DFT results

According to HISS, an O vacancy with added 2 H near the interface of amorphous HfO2 on amorphous InGa3Zn2O8 (5.8 Å into the amorphous HfO2 from interface 1) (remark: one site in one model; the passivant doesn't stay bonded at the defect; the same calculation in HSE06 missed its lab check) has a transition level above valence band of amorphous InGa3Zn2O8 (+4/+2) of 3.72 eV. According to HISS, oxygen vacancy with incorporated hydrogen near the interface between amorphous Al$_{2}$O$_{3}$ and the amorphous InGa$_{3}$Zn$_{2}$O$_{8}$ beneath it (4.9 Å from interface 1 on the amorphous InGa$_{3}$Zn$_{2}$O$_{8}$ side) (remark: one site in one model; a metastable level in HSE06; the glass itself may hold the carrier; the passivant doesn't stay bonded at the defect; includes a wider rearrangement of the stack; its depth differs with its charge; the same calculation in HSE06 missed its lab check) has a transition level above valence band of amorphous InGa3Zn2O8 (+3/+2) of 3.61 eV.